First-principles data

## rhombohedral CsKSBr3I3 (#160), Ba-on-Cs substitution, 1/4 substitution
GGA-PBEsol results
length of lattice vector a: 7.554 Å
length of lattice vector c: 18.60 Å
average of the 12 shortest interatomic distances from the doping site: 3.648 Å
relative change in volume per atom: -3.312 %

## rhombohedral ordered Sc0.5In0.5N (#166), Ge-on-N substitution, 1/14 substitution
GGA-PBEsol results
length of lattice vector a: 3.327 Å
length of lattice vector c: 15.77 Å
average of the 6 shortest interatomic distances from the doping site: 2.534 Å
relative change in volume per atom: 6.006 %

## trigonal Hf3Se4Te2 (#164), S-on-Te substitution, 1/8 substitution
PBE+D3(BJ) results
length of lattice vector a: 3.742 Å
length of lattice vector c: 18.83 Å
average of the 3 shortest interatomic distances from the doping site: 2.510 Å
relative change in volume per atom: -0.793 %

## cubic KSb2 (#227)
GGA-PBEsol results
length of lattice vector a: 9.104 Å